Computed values

Ni<sub>2</sub>Cu<sub>2</sub>ScLa in P-3m1, trigonal by r2SCAN => N(E) within ~0.4 eV of E$_F$ 0.615 states/eV per atom, alloy formation enthalpy from the P6/mmm parent compounds LaScCu$_4$ and LaScNi$_4$ -4.100 meV atom⁻¹
Cu$_4$O$_3$ in #141, point defect $\mathrm{Ge_{Cu}}$ (4-fold site), 1-in-16 replacement by r2SCAN => N(E) within ~0.4 eV of E$_F$ 0.209 states/eV per atom, spin polarization near the Fermi level -54.11 %, net spin magnetic moment per cell 5.031 Bohr magnetons, maximum local spin moment 0.556 Bohr magnetons
stannite copper zinc silicon selenide, neutral point defect $\mathrm{Zn_{Si}}$, 32-atom supercell by r2SCAN (remark: doubtful: the moment doesn't fit the electron count, so bands are partly filled on this k-mesh) => net spin magnetic moment per cell 0.570 Bohr magnetons, maximum local spin moment 0.036 Bohr magnetons
Ta$_3$Al$_2$ in #127 by LDA => N(E) within ~0.2 eV of E$_F$ 0.327 states/eV per atom